First-principles data

Formula & Symmetry & Theory & Result \\
\hline
K3SrPd & P-3m1 & time-dependent LDA & main peak position of the TDDFT energy-loss function 4 eV \\
SrAgP & P6_3/mmc & r2SCAN+rVV10, averaged at 300 K & average effective mass of holes 0.195 m_e \\
filled skutterudite BaOs4As12 & - & r²SCAN & density ρ 9.35 g cm⁻³; formation energy with respect to competing phases 20 meV/atom; atomization energy per atom 4.42 eV/atom; density of states at the Fermi energy 0.65 per eV per atom \\
NaAlSe2 & I4/mcm & r2SCAN+rVV10 & wavenumber of the softest optical phonon 75 cm^-1; max. Gamma-point phonon frequency (incl. LO/TO splitting) 413 cm^-1; total width of the hyperbolic bands 99 cm^-1 \\
LuRh3Be2 & P6/mmm & r²SCAN & highest Γ-point phonon frequency without LO–TO splitting 629 cm^-1; wavenumber of the softest optical phonon -37 cm^-1 \\
NbO2F (niobium dioxyfluoride) & P3m1 & r²SCAN & formation energy from the elements -3.05 eV/atom \\
RbAgHfTe3 & Cmcm & r2SCAN+rVV10 & density ρ 6.72 g cm⁻³; formation energy with respect to competing phases 41 meV/atom; atomization energy per atom 3.90 eV/atom \\
CsGeI2Br & Pm & r2SCAN+rVV10 & largest principal effective mass of holes 0.29 m_e; VB1–VB2 splitting at the VBM 1.42 eV; smallest vertical gap to the next band up among states near the conduction band edge 0.12 eV; minimum VB1–VB2 splitting over states near the VBM 1.32 eV; energy separation between the CBM and the opposite-spin conduction band edge 0.00 eV; magnitude of the exchange splitting of the valence band edge 0.00 eV \\
BaMg2PdH8 & P-3m1 & r2SCAN+rVV10, for the best-conducting or the mean polarisation & lowest plasmon energy (best-conducting or mean polarization) 2.24 eV \\
Pt2Al3Si & Pn-3m & r²SCAN & hyperbolic bandwidth 0.00 eV; chroma in the L*a*b* color space 48; L* 88; CIELAB a* -6; CIELAB yellow-blue coordinate b* 47; lowest plasma energy E_p over electric-field directions 6.23 eV \\
Th2NiC2 & I4/mmm & GGA-PBEsol & phonon-limited resistivity along the most conductive direction at room temperature 21.29 μΩ cm; ratio of the largest to the smallest principal resistivity 1.52; phonon-limited electrical resistivity at 77 K from the Ziman formula 2.78 μΩ cm; temperature coefficient of resistivity (TCR) due to electron-phonon scattering at room temperature 0.44 % per K; τ_Drude(300 K) 25.5 fs; plasma frequency (PBEsol) 2.64 eV \\
Y2ReOs3 & P6_3/mmc & r²SCAN & density ρ 14.35 g cm⁻³; formation energy with respect to competing phases 0 meV/atom; atomization energy per atom 7.00 eV/atom; density of states at the Fermi energy 1.00 per eV per atom \\